Computed values

1. amorphous InGaO_x (In/Ga = 1/2), O atom (bonded to 3 Ga; 2.90 Å from the defect) at an O vacancy holding one H (charge -1; as H on metal; the missing O was bonded to 1 In and 2 Ga; nearest metals Ga at 1.7 Å, Ga at 1.9 Å, In at 2.2 Å, In at 3.2 Å and Ga at 3.5 Å): LAK on r²SCAN geometries (remark: such values missed their lab check; a learned potential made the glass; the structure isn't a minimum in HSE06; metals trap two of the electrons, and in HSE06 such forms are almost never as stable as charge +1) oxygen-17 quadrupolar coupling C_Q 5.93 MHz
2. amorphous In-Ga oxide (In:Ga = 1:5), O atom (bonded to 3 Ga at 1.84 to 2.25 Å), defect-free, quenched sample 6: r²SCAN with semicore states (remark: such values missed their lab check; a learned potential made the glass) oxygen-17 quadrupolar coupling C_Q 5.49 MHz
3. amorphous phase of In-Ga-Zn-O with 1:4:1 cation stoichiometry, O atom (bonded to 2 In, 1 Ga and 1 Zn; 2.52 Å from the defect) at an O vacancy holding one H (charge -1; as H on metal; the missing O was bonded to 1 In and 2 Ga; nearest metals In at 1.7 Å, Ga at 1.9 Å, Ga at 1.9 Å, Ga at 3.2 Å and Ga at 3.6 Å): HSE06 on r²SCAN geometries (remark: such values missed their lab check; a learned potential made the glass; metals trap two of the electrons, and in HSE06 such forms are almost never as stable as charge +1) oxygen-17 quadrupolar coupling C_Q -2.93 MHz
4. amorphous GaZnO_x (Ga/Zn = 2/1), O atom (bonded to 2 Ga and 1 Zn at 1.84 to 2.03 Å), quenched structure 8, no defects: LAK on r²SCAN geometries (remark: such values missed their lab check; a learned potential made the glass) oxygen-17 quadrupolar coupling C_Q 5.08 MHz
5. amorphous phase of In-Ga-Zn-O with 2:3:1 cation stoichiometry, O atom (bonded to 1 Ga and 2 Zn; to 1 In, 1 Ga and 2 Zn without the defect; 3.07 Å from the defect) at an O vacancy (charge +2; the missing O was bonded to 2 In and 2 Zn; nearest metals In at 1.8 Å, Zn at 2.0 Å, Zn at 2.3 Å, In at 3.0 Å and Ga at 3.3 Å): HSE06 on r²SCAN geometries (remark: such values missed their lab check; a learned potential made the glass) oxygen-17 quadrupolar coupling C_Q 3.87 MHz
6. amorphous InGaO_x (In/Ga = 2/1), O atom (bonded to 2 In and 1 Ga; 3.66 Å from the defect) at an O vacancy (charge +2; the missing O was bonded to 3 In and 1 Ga; nearest metals Ga at 1.8 Å, In at 2.1 Å, In at 2.1 Å, In at 2.6 Å and Ga at 3.8 Å): HSE06 on r²SCAN geometries (remark: such values missed their lab check; a learned potential made the glass; includes a lasting rearrangement of the glass) oxygen-17 quadrupolar coupling C_Q 5.79 MHz
7. amorphous In-Zn oxide (In:Zn = 5:1), O atom (bonded to 4 In; 3.02 Å from the defect) at interstitial H (charge -1; as a hydroxyl; nearest metals Zn at 2.4 Å, In at 2.6 Å, In at 2.6 Å, In at 2.7 Å and In at 2.9 Å): LAK on r²SCAN geometries (remark: such values missed their lab check; a learned potential made the glass; metals trap two of the electrons, and in HSE06 such forms are almost never as stable as charge +1; includes a lasting rearrangement of the glass) oxygen-17 quadrupolar coupling C_Q 2.43 MHz
8. amorphous GaZnO_x (Ga/Zn = 5/1), O atom (bonded to 3 Ga; 2.91 Å from the defect) at an O vacancy (charge +2; the missing O was bonded to 3 Ga; nearest metals Ga at 2.2 Å, Ga at 2.3 Å, Ga at 2.4 Å, Ga at 2.9 Å and Ga at 3.3 Å): HSE06 on r²SCAN geometries (remark: such values missed their lab check; a learned potential made the glass) oxygen-17 quadrupolar coupling C_Q 6.60 MHz